Simulation summary

tetragonal As2 Fe2 K1 (101) [I4/mmm, No. 139], 3.6 Å thick film
functional: PBEsol
workfunction: 4.36 eV

Sc, film, in (111) orientation,, thickness t ≈ 8 Å
functional: r2SCAN
workfunction: 3.74 eV